Computed values

CdZn2S2Te (P3m1) by PET-OMat-S (machine-learned potential) -> G_VRH 21.79 GPa, Hill Young's modulus EH 57.27 GPa, stiffness matrix element C11 84.39 GPa, stiffness matrix element C12 35.29 GPa, stiffness matrix element C13 31.69 GPa, stiffness matrix element C33 96.48 GPa
zincblende BeO, +1.5% (001) biaxial strain by PBEsol -> strain energy per atom 3.143 meV atom⁻¹, mean in-plane stress σ∥ (positive = tensile) 5.057 GPa
BeZnTeSe (Pmc21) by PBEsol -> CBM effective mass 0.30 m_0
Sc2Pt3Zn (P-3m1) by rev-vdW-DF2 -> calculated bandgap energy 0.00 eV
Cu3Mn (R-3m) by r2SCAN (remark: not the ground state) -> magnetic moment per atom 1.03 μ_B/atom
CaZn3SSe3 (P3m1) by r2SCAN -> orientationally averaged effective hole mass (harmonic average) 0.619 m_0
TiMnTe4 (P-3m1), P = 1 GPa by MS-B86bl -> D(E) averaged from about 0.2 eV below to about 0.2 eV above EF 0.511 states/eV per atom, near-EF spin polarization 40.34 %, maximum local spin moment 3.327 μB
TaNbO2Br4I2 (Cm) by r2SCAN+D3(BJ) (remark: doubtful: the cell and its end members may not have kept one structure) -> ΔH_mix relative to NbOBr2I (C2/m) and TaOBr2I (C2/m) -0.109 meV atom⁻¹